Computed values

When c-Ge (Fd-3m) containing 1.4×10²¹ Sn atoms per cm³ on lattice sites (3.12 at.%) (neutral dopants in a periodic supercell, undoped r2SCAN lattice parameters, without SOC, CBM taken at L) is calculated with HSE06 on r²SCAN geometries (remark: not checked against measurements), the number of mobile carriers per dopant in the bands of the host is 0.00 and the theoretical occupied–unoccupied gap of the doped cell on the sampled k-grid is 0.686 eV.